Calculated properties

1. boron nitride [F$\bar{4}$3m, no. 216], interstitial ruthenium (Ru$_{\mathrm{i}}$): DFT (r2SCAN) Bader charge of the Ru atom in charge state +2 0.58 e, Bader charge of the Ru atom in charge state +1 0.62 e, Bader charge of the Ru atom in charge state 0 0.64 e, Bader charge of the Ru atom in charge state -1 0.04 e, Bader charge of the Ru atom in charge state -2 -0.13 e